DFT results

Calculations on trigonal Mo1 Nb1 Te4 in P-3m1, no. 164 with DFT (r2SCAN) yield a calculated E_g of 0.00 eV.
With DFT (r2SCAN), we obtain for monoclinic Mo1 O8 Sr1 V2 in C2/m, no. 12 (-2.25% biaxial strain in the (010) plane) an atomic volume of 14.7 Å^3/atom.
Calculations on D019 Ti3Al (-1.2% biaxial strain in the (10-10) plane) with DFT (r2SCAN) yield a strain energy of 3.410 meV per atom and an avg. in-plane stress (+ = tension) of -2.804 GPa.
Calculations on rhombohedral Sb2 Te3 in R-3c, no. 167 with DFT (r2SCAN) yield an a of 7.670 Å, a lattice parameter c of 21.36 Å, a ρ of 5.735 g cm⁻³, a ⟨d_NN⟩ of 3.021 Å and a longest Sb–neighbour distance in the first coordination sphere of 3.142 Å. In experiments on Sb2 Te3 (tetradymite, R-3m), the density is 6.44 g/cm³.
With MACE-MPA-0+D3(BJ) (machine-learned potential), we obtain for monoclinic Ge1 Mg1 O3 in P21/m, no. 11 an incompressibility of 63 GPa. Measurements on Ge1 Mg1 O3 (ilmenite, R-3) find a bulk modulus of 187 GPa (powder, isothermal, K' assumed 4, cubic anvil press XRD).
Calculations on monoclinic Cs2 Pt4 S5 Se1 in Cm, no. 8 with DFT (r2SCAN) (remark: doubtful: two programs disagree under PBEsol) yield a reciprocal of the direction-averaged inverse hole effective mass of 1.329 m0.
With PET-OMat-S (machine-learned potential), we obtain for rhombohedral Ni2 Pd1 Sn4 in R-3m, no. 166 a single-crystal elastic constant C44 of 50.47 GPa, a ν_H of 0.326, a polycrystalline longitudinal sound velocity of 4.167 km s⁻¹, a polycrystalline shear wave velocity of 2.118 km s⁻¹ and a Debye temperature Θ_D from the average sound velocity of 261.9 K.
Calculations on Sr4PdAg3 in R-3m with PET-OMat-S (machine-learned potential) yield a single-crystal elastic constant C44 of 13.68 GPa, a ν_H of 0.311, a polycrystalline longitudinal sound velocity of 3.036 km s⁻¹, a polycrystalline shear wave velocity of 1.590 km s⁻¹ and a Debye temperature Θ_D from the average sound velocity of 171.6 K.
Calculations on orthorhombic Hg3 La2 Pt3 in Amm2, no. 38 with DFT (r2SCAN) yield an average DOS within approximately ±0.2 eV of the Fermi level of 0.480 states/eV per atom.
With HSE06+D3, we obtain for monoclinic O4 Ru1 in C2/c, no. 15 (+2% biaxial strain in the (001) plane) a calculated min. direct gap of 3.946 eV, a strain energy of 0.195 meV per atom and an avg. in-plane stress (+ = tension) of 0.386 GPa.
With DFT (LDA), we obtain for hexagonal Sb2 Tl1 in P6/mmm, no. 191 (on the lattice of TlBi2) (remark: doubtful) a Fermi-surface average of v_F of 9.687 10⁵ m/s.
With DFT (r2SCAN), we obtain for monoclinic Cr1 O12 W3 in Cm, no. 8 a ρ of 6.017 g cm⁻³, a ⟨d_NN⟩ of 1.757 Å, an a of 10.67 Å, a b lattice parameter of 10.71 Å, a lattice parameter c of 3.845 Å and a β (conventional cell) of 90.42 °.